With GGA-PBEsol, we obtain for Al<sub>2</sub>MoO<sub>6</sub> (P4<sub>2</sub>/mnm, tetragonal) a bulk modulus B of 224 GPa.